Calculated properties

According to optB88-vdW//rev-vdW-DF2, *N₂H₄ → *NH₂NH + *H on Mo(110) predosed with oxygen to 10.7 atoms nm⁻² (lateral cell area: 1.12 nm²) (remark: the same calculation in rev-vdW-DF2 missed its lab check on clean surfaces' barriers; the layer rearranges into a lower form than its reference; the layer has a lower arrangement that the search missed; the barrier may be too high, as the path starts above the reactants' lowest state) has a reverse activation barrier from the separately adsorbed products of 1.84 eV.
According to optB88-vdW//rev-vdW-DF2, the dissociation of adsorbed HCOOH into adsorbed CHOH and O on Ru(0001) at an EtCp precoverage of 1.3 nm⁻² (lateral cell area: 1.59 nm²) (remark: the same calculation in rev-vdW-DF2 missed its lab check on clean surfaces' barriers; an adsorbed state may be short-lived) has a reverse activation barrier from the separately adsorbed products of 1.16 eV.
At the RPBE//rev-vdW-DF2 level, NH₂* → NH* + H* over Rh(111) with a NH precoverage of 7.9 per nm² (lateral cell area: 1.01 nm²) (remark: the barrier may be too high, as the path starts above the reactants' lowest state) shows a reverse activation barrier from the separately adsorbed products of 0.78 eV and a TS energy shift, covered minus clean surface, gas-referenced of 1.80 eV.
According to r2SCAN+rVV10//rev-vdW-DF2, the reaction SiCH3* + H* → CH4* + Si* on Si-terminated tetragonal MoSi2(112) precovered with 14.5 O per nm² (lateral cell area: 1.24 nm²) (remark: the same calculation in rev-vdW-DF2 missed its lab check on clean surfaces' barriers; the surface itself rearranges; the layer rearranges into a higher form than its reference, and a lower one may exist; the layer has a lower arrangement that the search missed; may include a further rebuilding of the surface; the products may have a lower form, or attract) has a reverse activation barrier from the separately adsorbed products of 0.34 eV.